Computed values

| formula | symmetry | case | functional | centre-to-centre vertical distance between the film's highest and lowest atoms other than hydrogen [Å] | closest contact distance among atoms other than hydrogen [Å] |
|---|---|---|---|---|---|
| zinc-blende Si0.5Ge0.5(1 1 0) slab | No. 216 | slab thickness 9.9 Å, H-passivated | DFT (PBE) | 7.866 | 2.410 |